First-principles data

AlSrGeH (P3m1, No. 156)
functional: PBEsol
direction-averaged hole mass mh (harmonic mean): 0.663 mₑ

MgGaF5 (C2/c), -1.2% biaxial strain in the (100) plane
functional: r²SCAN
direction-averaged hole mass mh (harmonic mean): 3.498 mₑ
E_strained − E_unstrained: 3.348 meV/atom
mean in-plane stress (negative in compression): -3.080 GPa

SiH8 (I-4m2, No. 119), P = 1 GPa
functional: LDA
direction-averaged hole mass mh (harmonic mean): 1.238 mₑ

C3H9ClPb (P21/m, No. 11)
functional: r²SCAN+D3(BJ)
remark: doubtful
direction-averaged hole mass mh (harmonic mean): 2.447 mₑ

C22H24S2 (P-1)
functional: SOGGA
remark: doubtful
direction-averaged hole mass mh (harmonic mean): 4.462 mₑ

MnGe3SSe3 (Cm)
functional: r²SCAN
remark: not the ground state
direction-averaged hole mass mh (harmonic mean): 0.230 mₑ
maximum site-projected spin moment: 4.435 μ_B

Cr2SrKRbO8 (R3m, No. 160), (0001) biaxial strain, ε∥ = +4.5%, ε⊥ = 0
functional: PBEsol
remark: doubtful
direction-averaged hole mass mh (harmonic mean): 3.399 mₑ

YH3 (Pmmn)
functional: r²SCAN
direction-averaged hole mass mh (harmonic mean): 0.464 mₑ